First-principles data

[HSE06 hybrid DFT] 4H-SiC, vacancy–phosphorus complex (V_Si–P_Si), 4H polytype, charge 0, spin 3/2, on the hexagonal site of Si and the quasi-cubic site of Si, about Cs symmetry, nucleus: C with 1 P at 1.75 Å and 2 Si at 1.86 Å, 3.4 Å from the atom with the most spin: isotropic ¹³C hyperfine coupling constant = 42.2 MHz, ¹³C anisotropic hyperfine parameter b (A∥ = a + 2b) = 11.9 MHz, ∫(ρ↑ − ρ↓) dV over the atom's Voronoi cell = 0.392 electrons, s-orbital spin population in the atom's PAW sphere = 0.024 electrons, site-projected net spin of p character (PAW sphere) = 0.206 electrons
[HSE06 hybrid DFT] C [Fd-3m], vacancy of C next to a vacancy of C, charge +1, spin 1/2, about Cs symmetry, nucleus: C with 4 C at 1.54 to 1.56 Å, 4.4 Å from the atom with the most spin (remark: may be spin-contaminated): isotropic ¹³C hyperfine coupling constant = -16.3 MHz, ¹³C anisotropic hyperfine parameter b (A∥ = a + 2b) = -2.69 MHz, ∫(ρ↑ − ρ↓) dV over the atom's Voronoi cell = -0.022 electrons, s-orbital spin population in the atom's PAW sphere = -0.003 electrons, site-projected net spin of p character (PAW sphere) = -0.015 electrons